According to DD-r²SCAN, Pt on Zn's site in wurtzite ZnO (P63mc) (in its lowest form at each charge) (remark: the spin is unsure; not checked against measurements) has a (+/0) donor level above the valence band of 2.26 eV, a pressure coefficient of ε(+1/0) − EV of -4 meV/GPa and a rate of change with pressure of EC − ET for the (+1/0) level of 19 meV/GPa.

According to HSE, Bi-site Cr (CrBi) in Aurivillius-phase Ta2Bi2SrO9 (Cmc2_1, no. 36) (remark: less sure for a partly filled d or f shell; the host's gap is unsure; this method missed its lab check) has a (3+/0) transition level above the valence band of 1.52 eV, a (3+/0) transition level below the conduction band of 2.23 eV, an acceptor ionization energy (0/−) of 2.93 eV and a (0/−) acceptor level below the conduction band of 0.83 eV.

At the HISS level, N on C's site next to a vacancy of C in C (Fd-3m) (net spin 0 μB at charge +1 and 1 μB at charge 0) (remark: may be a broken-symmetry spin state; this method missed its lab check) shows a (+/0) donor level above the valence band of 0.76 eV and a donor ionization energy (+/0) of 5.26 eV.

According to HSE, a S–Pt defect pair (SSi–PtSi) in diamond cubic Si (net spin 1 μB at charge +1 and 2 μB at charge 0) (remark: the spin is unsure) has a (+/0) donor level above the valence band of 0.69 eV and a donor ionization energy (+/0) of 0.45 eV.